DFT results

| compound | space group | case | method | change in relaxation volume upon pair formation [Å³] | maximum displacement d_max of the host atoms [Å] | q_Bader(Cl) [e] | shortest chlorine-copper distance [Å] | Cl off-site displacement [Å] | q_Bader(S) [e] |
|---|---|---|---|---|---|---|---|---|---|
| Cu | Fm-3m | Cl-S pair (Cl on Cu's site and S on Cu's site), 108-site supercell, 3.39 Å apart, on lattice sites 3.57 Å apart, sharing 4 host neighbours | r2SCAN meta-GGA | 0.0 | 0.13 | -0.62 | 2.56 | 0.12 | -0.78 |